DFT results

- hydroxylated monoclinic HfO2(001), with 7.6 bridging OH per nm², surface O atom (bonded to H and 2 Hf, and to Ta of the adsorbate; donating an H bond to O; 0.5 Å below the adsorbate-free surface's top heavy atom) beside the adsorbed product of the step O-H* + Ta(NMe2)5 → O-Ta(NMe2)4* + HNMe2, coverage 0.95 per nm²: r2SCAN on r2SCAN+rVV10 geometries (remark: the product may have lower forms) ground-state partial charge on O from Bader analysis -1.35 e, O Bader charge (core-hole state, incl. hole charge) -0.86 e
- amorphous In-Ga-Zn-O (In:Ga:Zn = 3:1:2), O atom (bonded to 4 In; 3.50 Å from the defect) at an O vacancy holding two H (charge +2; as one H on metal and a hydroxyl; the missing O was bonded to 1 In and 2 Zn; nearest metals Zn at 1.9 Å, Zn at 2.0 Å, In at 2.1 Å, In at 3.3 Å and Ga at 3.4 Å): r2SCAN meta-GGA (remark: such values missed their lab check; a learned potential made the glass) C_Q(¹⁷O) 4.44 MHz, quadrupole asymmetry parameter η 0.33
- CH3O on Rh(111) in the presence of preadsorbed EtCp (1.9 ligands/nm²), in-plane cell area 1.57 nm²: optB88-vdW//rev-vdW-DF2 (remark: the same calculation in rev-vdW-DF2 missed its lab check on clean surfaces) ΔE_form with CH4, H2O and H2 gases as the energy reference 0.89 eV
- gallium nitride, rhodium interstitial, charge 0, spin 1/2, about C1 symmetry, nucleus: N with 3 Ga at 1.85 to 2.10 Å and 1 Rh at 1.92 Å, 1.92 Å from the atom with the most spin: PBEsol on HSE06 geometries (remark: the sign means little, as η is near 1) e²Qq/h (¹⁴N) -0.96 MHz
- 4H-silicon carbide, complex formed by carbon on the silicon site and silicon-site phosphorus, 4H polytype, charge -1, on the Si site with 4 C at 1.88 to 1.89 Å, atom: C with 1 P at 1.70 Å and 2 Si at 1.81 to 1.82 Å, 1.7 Å from the defect: r2SCAN ΔSCF (remark: such values missed their lab check) C 1s core-level shift relative to the same site in the perfect crystal -1.37 eV, ΔEB(C 1s) relative to the perfect-crystal C site average -1.39 eV, initial-state contribution to the C 1s core-level shift relative to the same site in the perfect crystal -1.25 eV, final-state contribution to the C 1s core-level shift relative to the same site in the perfect crystal -0.12 eV
- alpha-aluminum oxide, complex formed by aluminum-site calcium and aluminum-site lanthanum, charge 0, spin 1/2, about C1 symmetry, nucleus: O with 2 Al at 1.87 to 1.92 Å, 1 O at 2.14 Å, 1 La at 2.18 Å and 1 Ca at 2.24 Å, 2.14 Å from the atom with the most spin: DD-PBE0 on HSE06 geometries a_iso(¹⁷O) -79.8 MHz, anisotropic ¹⁷O hyperfine coupling constant b (A∥ = a + 2b) -70.9 MHz, ¹⁷O NQCC -7.12 MHz, Voronoi spin population of the atom 0.418 electrons
- bare W(110), O atom (bonded to O) of intact adsorbed O2, coverage 0.88 per nm²: r2SCAN ΔSCF on r2SCAN+rVV10 geometries (remark: not checked against measurements; at best metastable, as a reacted form is lower) XPS chemical shift of O 1s vs. O bonded to 2 H in H2O(g) (adsorbate-free surface work function added) -4.84 eV, initial-state O 1s binding energy shift (vs. O bound to 2 H in gaseous H2O, work function of the adsorbate-free surface added) 1.16 eV, final-state (FS) term of the O 1s CLS (ref. O bound to 2 H in H2O gas, adsorbate-free surface WF added) -6.00 eV
- α-quartz SiO2 (P3221), Hf on Si's site next to interstitial O, charge +2, spin 1, about C1 symmetry, nucleus: Hf with 6 O at 1.89 to 2.62 Å, part of the defect, 3.44 Å from the atom with the most spin: r2SCAN on HSE06 geometries Voronoi spin population of the atom -0.001 electrons
- decomposition of adsorbed SiCl3N(C(CH3)(NCH3))(CH3) to adsorbed N,N'-dimethylacetamidinate and adsorbed SiCl3 over the Co/Si-terminated (110) surface of CoSi2, Me-amd: N,N'-dimethylacetamidinate: RPBE//rev-vdW-DF2 (remark: the saddle is mainly another motion than the bond's breaking) transition-state energy relative to the gas-phase reactant 2.09 eV
- layered hexagonal (held flat) GaN with Sr on 16.7% of the cation sites and Ge on 16.7% of the cation sites, stress-free, one quasi-random Ga32Sr8Ge8N48 cell: r2SCAN meta-GGA (remark: not checked against measurements) lattice constant a 3.457 angstrom, lattice constant c 4.977 angstrom
- NH2/NH-terminated β-Si3N4(10-10) (4.5 NH2 nm⁻², 4.5 NH nm⁻²), band of the N-H stretch of NH bonded to two Si (5 modes per cell) at the reacting site before the step N-H* + HfCl4 → N-HfCl3* + HCl, in-plane cell area of 1.3 nm²: r2SCAN+rVV10 (remark: such values missed their lab check in r2SCAN+rVV10) intensity-weighted average harmonic wavenumber 3523 cm^-1, Morse-corrected vibrational frequency 3365 cm^-1, harmonic freq. (deuterated, H → D) 2574 cm^-1
- adsorbate-free AlN(10-10), ordered monolayer of the thiol C4H10S (R-SH → RS* + H*, R = butyl, H* on a surface anion), 2.59 × 10¹⁴ molecules/cm², 2 per cell: BEEF-vdW on rev-vdW-DF2 geometries (remark: not checked against measurements) monolayer formation energy per molecule from the uncoated substrate and the vapor (negative values favorable) -3.01 eV
- (001) slab of HfO2 in the polar orthorhombic Pca2_1 phase between the VO2 faces of shorted SrVO3(001) electrodes, film 8 cation planes thick, SrVO3 (cubic perovskite) strained to fit the film, abrupt monodomain interfaces, cubic-fluorite reference for polarization: PBEsol with a finer k-mesh on r2SCAN+rVV10 geometries (remark: the same calculation in r2SCAN+rVV10 missed its lab check; the electrode is strained by up to 7.2%; an electrode reconstructed; sensitive to spin; includes any change in the interface's bonding) switching-induced shift of the electron injection barrier (P away from minus toward the electrode) -0.82 eV
- HI on CO-precovered Mo(110) (12.5 CO/nm²), in-plane cell area 1.12 nm²: optB88-vdW//rev-vdW-DF2 (remark: the same calculation in rev-vdW-DF2 missed its lab check on clean surfaces) E_ads (negative if bound) -0.21 eV
- Al vacancy near the interface of a SiO2 layer on the polar faces of Al0.25Ga0.75N, 5.9 Å into the Al0.25Ga0.75N from interface 1, the metal face, (0001), of Al0.25Ga0.75N against SiO2, at a site bonded to 4 N, Fermi level at the VBM of Al0.25Ga0.75N, against fcc Al: r2SCAN meta-GGA (remark: one site in one model; the defect moves or rebonds away from this site; not converged with the cell's size; an unsure charge correction; not checked against measurements) E^f (q = +3) 8.30 eV
- aluminum antimonide, aluminum-site zirconium, q = +1, n_def = 1 × 10²⁰ cm⁻³, no scattering by free carriers: PBEsol (partly with r2SCAN force constants) + T-matrix and Boltzmann transport (remark: the same calculation in r2SCAN missed its lab check on dopants that give free carriers; the defect's scattering is probably a little low) average defect scattering rate of 0.5 THz phonons from the force-constant difference alone 0.36 ns⁻¹, average defect scattering rate of 1 THz phonons from the force-constant difference alone 12 ns⁻¹, average defect scattering rate of 1.5 THz phonons from the force-constant difference alone 140 ns⁻¹, average defect scattering rate of 2 THz phonons from the force-constant difference alone 68 ns⁻¹, average defect scattering rate of 3 THz phonons from the force-constant difference alone 16 ns⁻¹